Calculated properties

hydroxylated m-HfO2(-111) with 2.3 terminal OH, 2.3 bridging OH and 2.3 H2O per nm², Cl atom (in Cl3Si; bonded to Si) of reacted SiCl4 (split into Cl3Si (on Hf and O) and Cl (with no bond to the surface)), coverage 0.76 per nm² by PBEsol ΔSCF on r2SCAN+rVV10 geometries (remark: not checked against measurements; other products may be lower) -> Cl 2p3/2 binding energy shift relative to Cl bonded to Si in gas-phase SiCl4 -3.51 eV
α-cristobalite SiO2(101) with 4.9 single silanols per nm², reaction O-AlCl2* + N2H4 → O-AlCl(NHNH2)* + HCl (co-reactant's ligand exchange; following O-H* + AlCl3 → O-AlCl2* + HCl; the grafted Al is bonded to one O and one OH of the surface), 1.63 nm² cell by HSE06-D3(BJ)//r2SCAN+rVV10 (remark: r2SCAN+rVV10 missed its lab check on barriers; the products lie above the transition state; the saddle covers only part of the step) -> barrier height ΔE‡ referenced to the adsorbed reactant state 1.48 eV, TS energy relative to isolated reactants 0.22 eV, maximum rise in energy from any state to a later one on the full reaction and desorption profile 1.95 eV
InGaZnO4 (indium gallium zinc oxide) (space group P2/m, #10), Al–vacancy complex (AlZn–VZn), with its cations ordered, net spin 1 μB at charge +2 and 0 μB at charge +1 by r2SCAN (remark: one charge is never the lowest (negative U); from an extrapolated curve; such values missed their lab check) -> reorganization energy in charge state +2, from the optimized geometry of charge state +1 1.00 eV, Huang–Rhys factor in charge state +2, starting from the geometry of charge state +1 32
GaP (gallium monophosphide), O–S complex (OP–SP), charge +1, spin 1/2, about Cs symmetry, nucleus: P with 4 Ga at 2.34 to 2.37 Å, 6.03 Å from the atom with the most spin by HSE06 (remark: this charge is never the stable one; the isotropic part lacks core polarization) -> ³¹P HFC Axx (principal value of smallest magnitude) 17.0 MHz, intermediate-magnitude principal value of the ³¹P hyperfine tensor 17.4 MHz, largest-magnitude principal value of the ³¹P hyperfine tensor 29.4 MHz
Ti at the Σ11 (332)[1-10] symmetric tilt grain boundary in fcc Al, substituting for Al, 2.67 solute atoms per nm² by PBEsol + Landauer transport (remark: the same calculation in r2SCAN missed its lab check on pure metals' clean boundaries; may not be converged) -> excess specific resistance relative to the clean boundary 0.233 fΩ m², Sharvin-corrected specific resistance 0.545 fΩ m², average probability of electron reflection 44.4 %, area-normalized Landauer conductance 0.8148 ×10¹⁵ S/m²
F-terminated m-HfO2(-111) (18.3 F nm⁻²), reaction Hf* + 4 F* + 4 HCl(g) → Hf vacancy + HfCl4(g) + 4 HF(g) at a top Hf atom (originally bonded to 6 F; already out on the surface, 6.3 Å from its lattice site), in a rebuilt form of the surface, 1.31 nm² cell by rev-vdW-DF2//r2SCAN+rVV10 (remark: r2SCAN+rVV10 missed its lab check on which materials etch; the surface has many rebuilt forms, and lower ones may exist; the surface is metastable, as it has a lower form) -> net reaction energy per atom removed 2.85 eV
the reaction Cu(acac)2* → Cu(acac)* + acac* on Al-terminated θ-CuAl2(001) precovered with 3.8 CH3 per nm², 1.83 nm² cell, acac: acetylacetonate by harmonic transition-state theory on RPBE//rev-vdW-DF2 (remark: the surface itself rearranges; the search may have missed a lower arrangement of the layer; may be too fast, as any rise to the separated fragments isn't counted) -> decadic logarithm of the reactive sticking coefficient at 300 °C in the absence of blocking by the layer -1.3
wurtzite ZnO(10-10) fluorinated to 11.9 F/nm², surface Zn atom (bonded to 2 O and 2 F, and to Cl of the adsorbate; 2.6 Å below the adsorbate-free surface's top heavy atom) beside intact adsorbed MoO2Cl2, coverage 0.75 per nm² by PBEsol ΔSCF on r2SCAN+rVV10 geometries (remark: its lab check passed, but had no case like this; the surface is metastable, as it has a lower form; partly dissociated, with a bond stretched by over 18%; at best metastable, as a reacted form is lower; a bond of the surface opens) -> Zn 2p3/2 chemical shift referenced to the substrate's own Zn 2p3/2 line 0.47 eV
dissociation of adsorbed Mo(C6H6) into adsorbed Mo and adsorbed C6H6 on the Mo(321) surface at an initial oxygen coverage of 16.2 atoms/nm², 1.11 nm² cell by r2SCAN+rVV10//rev-vdW-DF2 (remark: the same calculation in rev-vdW-DF2 missed its lab check on clean surfaces' barriers; an adsorbed state may be short-lived; the surface itself rearranges; the layer rearranges into a higher form than its reference, and a lower one may exist; a lower path may have been missed; only an estimate, as no saddle converged; the top lies below the separated reactants or products) -> activation energy (Ea) relative to the adsorbed reactant state 2.04 eV
GaAs (gallium monoarsenide), N–Sn complex (NAs–SnGa), charge -1 by r2SCAN -> Ga Bader charge averaged over 3 atoms located 2.5 Å from the center of the defect 0.92 e, As Bader charge averaged over 3 atoms located 3.6 Å from the center of the defect -0.71 e, As Bader charge averaged over 5 atoms located 3.9 Å from the center of the defect -0.68 e, As Bader charge averaged over 3 atoms located 4.6 Å from the center of the defect -0.67 e, Ga Bader charge averaged over 2 atoms located 5.6 Å from the center of the defect 0.66 e
t-ZrO2:Tb (P42/nmc) with 12.5% Tb on the cation sublattice and 3.12% charge-compensating V_O on the O sublattice, stress-free, one quasi-random Zr28Tb4O62 cell by PBEsol (remark: not checked against measurements) -> direction-averaged optical permittivity 5.42
metathesis reaction NbBr5 + SiH2Cl2 → NbHBr4 + SiHBrCl2 in the gas phase by transition-state theory with Eckart tunneling on PBE0-D3(BJ)//ωB97X-D3(BJ) (remark: not checked against measurements) -> log10 rate constant (cm3 molecule-1 s-1, 100 °C, high-P limit) -22.9, log10 rate constant (cm3 molecule-1 s-1, 200 °C, high-P limit) -21.3, log10 rate constant (cm3 molecule-1 s-1, 300 °C, high-P limit) -20.3, log10 rate constant (cm3 molecule-1 s-1, 400 °C, high-P limit) -19.5
AlN(0001) surface with three F atoms per four surface Al atoms, surface Al atom (bonded to 3 N and F; 1.8 Å below the adsorbate-free surface's top heavy atom; one of 2 alike) beside intact adsorbed H2S, coverage 1.00 per nm² by r2SCAN ΔSCF on r2SCAN+rVV10 geometries (remark: its lab check passed, but had no case like this; the slab has an unscreened polarization field; the slab's own field lowers the top's lines by roughly 0.55 eV against the substrate's; its calibration, in a metal, may not carry over; a bond of the surface opens) -> Al 2p3/2 BE (vs. E_vac of the adsorbate-free surface, one-point calibration to experiment) 80.94 eV
the gas-phase oxidative addition Rh(C2H4)2(acac) + HI → RhH(C2H4)2(acac)I, acac: acetylacetonate by ωB97M-V//ωB97X-D3(BJ) -> ratio of the Eckart tunneling-corrected to the uncorrected rate constant for the highest TS at 100 °C 1, ratio of the Eckart tunneling-corrected to the uncorrected rate constant for the highest TS at 200 °C 1, ratio of the Eckart tunneling-corrected to the uncorrected rate constant for the highest TS at 300 °C 1, ratio of the Eckart tunneling-corrected to the uncorrected rate constant for the highest TS at 400 °C 1
extra tungsten atom in CH2-bridged organosilicate glass (SiCOH) with a CH2 bridge fraction of 0.25, charge +3, Fermi level at mid-gap, mean over cells' lowest sites by DD-PBE0 on r2SCAN geometries (remark: not checked against measurements; the glass is a bond-switching model) -> formation energy with μ_W set to the energy of an isolated W atom 2.41 eV
amorphous indium gallium oxide with an atomic In:Ga ratio of 2:1, In atom (bonded to 6 O; 3.73 Å from the defect) at an O vacancy (charge +2; the missing O was bonded to 3 In; nearest metals In at 1.8 Å, In at 2.1 Å, In at 2.5 Å, In at 3.3 Å and Ga at 3.3 Å) by r2SCAN (remark: not checked against measurements; a learned potential made the glass; includes a lasting rearrangement of the glass; without the cell's charged background, about 0.2 eV higher per unit of positive charge; with the core hole its sign may differ) -> initial-state In 1s core-level shift (CLS) from the mean In binding energy in the defect-free film 0.53 eV, initial-state In 1s core-level binding energy shift relative to the same atom in the defect-free structure 0.55 eV
β-carborundum, Co replacing Si (CoSi), net spin 0 μB at charge +1 and 1 μB at charge 0 by HSE06 (remark: a lower electronic state was found; from an extrapolated curve; such barriers missed their lab check, and real ones can be far lower) -> classical thermal barrier for electron capture from the 1D configuration-coordinate model, starting charge state +1 0.46 eV
GeSe2 in non-crystalline form, reaction Se-Se + CH3OH → Se-OCH3 + H-Se of one molecule with one Se-Se bond, mean over 3 typical bonds by r2SCAN+rVV10 (remark: barely checked against measurements; a learned potential made the glass; probably about 0.2 eV too low, to judge by coupled cluster on molecules) -> activation energy relative to the molecule's lowest-energy state next to the bond 2.44 eV
bare bixbyite In2O3(111), surface O atom (bonded to O and 2 In; 0.2 Å below the adsorbate-free surface's top heavy atom) beside reacted F2 (split into 2 × F (on In)), coverage 0.56 per nm² by HSE06 ΔSCF on r2SCAN+rVV10 geometries (remark: its lab check passed, but had no case like this; other products may be lower; less sure, as electrons probably drifted into a level that the hole pulls down) -> O 1s BE (vs. E_vac of the adsorbate-free surface, one-point calibration to experiment) 537.17 eV, O 1s chemical shift referenced to the substrate's own O 1s line 2.27 eV
amorphous Al2O3 with 7.2 OH per nm², band of the O-H stretch of hydrogen-bonded OH bonded to two Al (the lower in wavenumber of 2 such; one mode per cell) at the reacting site before the step O-H* + HfCl4 → O-HfCl3* + HCl, 1.1 nm² cell by rev-vdW-DF2 (remark: one small patch, and a learned potential made the glass; other bonds also changed, which the equation doesn't show) -> ⟨d⟩ of the stretching bonds 0.996 Å
CHCHCHCHCHCO(ads) on Rh(100) by rev-vdW-DF2 -> nearest surface Rh distance from adsorbate C 1.98 Å, nearest surface Rh distance from adsorbate H 1.92 Å, nearest surface Rh distance from adsorbate O 2.17 Å, longest C–C bond in the adsorbed species 1.46 Å, C–H bond length in the adsorbate 1.15 Å, C–O bond length in the adsorbate 1.34 Å
polar Pca2₁ orthorhombic Hf0.5Zr0.5O2, (011) film at +3% biaxial strain, one quasi-random Hf16Zr16O64 cell, uniform polarization reversal through the tetragonal structure by r2SCAN+rVV10 (remark: the tetragonal structure is distorted) -> mean displacement of the anion sublattice relative to the cation sublattice 0.497 Å, Z* of an anion averaged over its travel -1.91 e
bilayer with SnS2 below and SnSSe above, AbC CaB stacking, SnSSe layered S-Sn-Se from the bottom, sites lettered from the bottom, anions in capitals, strained to a common lattice by optB86b-vdW (remark: not checked against measurements) -> potential step (top vacuum minus bottom vacuum) 324.4 mV
CdTe (cadmium(II) telluride), interstitial Al (Al_i) by r2SCAN+rVV10 (remark: the spin is unsure; a lower state may be missing; the guest may have taken a host atom's site) -> unpaired electron number in the q = +2 state 1, unpaired electron number in the q = +1 state 0.0, Al site-projected magnetic moment inside the PAW augmentation sphere, defect charge +2 0.01 μB
Ti(OH)3-NHTi(OH)3 + H2O2 reaction (aq, Ti–N cleavage, O–O retained, cluster model of oxidized Ti nitride surface), 3 further explicit waters, etchant at 1 mol/L, a path on which the metal first binds the new group by r2SCAN-D4/SMD//B3LYP-D4 (remark: this method missed its lab check; the change with temperature is unreliable; the metal has fewer neighbors than in many solids, so may react far more easily than its film; the metal may hold too few waters; ωB97M-V's barriers on metals are below measured ones; forms with a further bridge, which can be much lower, were left out) -> decadic logarithm of the Eyring–Polanyi rate per bond in s⁻¹ at 80 °C with etchant at 1 mol dm⁻³ 8.7
Ti (titanium) (space group P6_3/mmc, #194), hafnium impurity atoms dissolved by PBEsol on r2SCAN geometries (remark: the same calculation in r2SCAN missed its lab check on differences between solutes; this route is in doubt) -> equilibrium vacancy-mechanism diffusion activation energy Q, measured from its lowest-energy site 2.64 eV
Ni2Si (dinickel silicide) (space group Pnma, #62), vacancy-assisted Zn migration, on Ni's site, paired with a vacancy of Ni, axes b < a < c by RPBE on r2SCAN geometries (remark: not checked against measurements; activation energies built on it missed their lab check) -> migration barrier Em (∥ [010]) 1.01 eV, upper bound on the barrier to 3D long-range migration, Em 1.25 eV, energy of the highest solute–vacancy exchange transition state above the lowest-energy solute–vacancy pair 1.00 eV
metathesis reaction SiF3CH2CH3 + Zn(C2H5)2 → SiF2(CH2CH3)2 + Zn(C2H5)F in the gas phase by transition-state theory with Eckart tunneling on ωB97M-V//ωB97X-D3(BJ) (remark: not checked against measurements) -> decadic logarithm of the fraction of reactive collisions in the infinite-pressure limit at 100 °C -20.6, decadic logarithm of the fraction of reactive collisions in the infinite-pressure limit at 200 °C -17.6, decadic logarithm of the fraction of reactive collisions in the infinite-pressure limit at 300 °C -15.7, decadic logarithm of the fraction of reactive collisions in the infinite-pressure limit at 400 °C -14.3
2-atom Nb cluster on bare β-Mo2N(001), lowest form found, unreacted with the surface by RPBE (remark: the same calculation in r2SCAN+rVV10 missed its lab check; rests on an intact structure that is metastable against reacting with the surface) -> −E_form per atom of the adsorbed cluster, relative to isolated adatoms (positive = stable) 0.35 eV, reaction energy for cluster(N) → cluster(N−1) + isolated adatom, all adsorbed 0.70 eV, energy per atom above the bulk-metal reference 1.43 eV, binding energy per atom relative to free atoms (positive = bound) 4.95 eV
reaction [WO4]²⁻ + C3H6O3 ⇌ [WO3(C3H4O3)]²⁻ + H2O in aqueous solution, ligand, in any protonation state: L-lactate by PBE0-D3(BJ)/SMD//B3LYP-D4 with 12 explicit outer waters (remark: not checked against measurements, and ωB97M-V/SMD's mean absolute error on binding constants is 2.5 log units) -> log K value for the reaction at 25 °C 3.7
near-interfacial O_i defect in an a-La2O3/a-SiO2 stack, 3.2 Å into the amorphous La2O3 from interface 1, bonded to 4 La + 1 O at charge +2, bonded to 4 La at charge -2 by HISS (remark: one site in one model; shallow levels aren't counted; includes a wider rearrangement of the stack; the defect moves or rebonds away from this site; its depth differs with its charge) -> thermodynamically stable charge state with EF at the valence band maximum of amorphous La2O3 2 e, defect charge state with the Fermi level at the conduction band edge of amorphous La2O3 -2 e
thermal ALD process for CoSi2 with Co(CO)3(NO) as the first precursor and SiH2Cl2 as the second reactant on Co- and Si-co-terminated CoSi2(110), doses: 10 Pa for 2 s then 100 Pa for 10 s, with 5 s purges by a mean-field microkinetic model on r2SCAN+rVV10//rev-vdW-DF2 (worse than guessing on published processes) (remark: this model missed its lab check; the model has no sink for the precursor's carbon, so any that stays limits growth; some by-products' volatility is assumed; saturation is unsure, as dense layers rebuild the surface; no growth of CoSi2, with solid Si3N4 favoured; that may be false, as this functional puts deposition too far uphill) -> net Co growth per cycle at 400 °C 0.00 atoms/nm², net Si growth per cycle at 400 °C 0.0081 atoms/nm²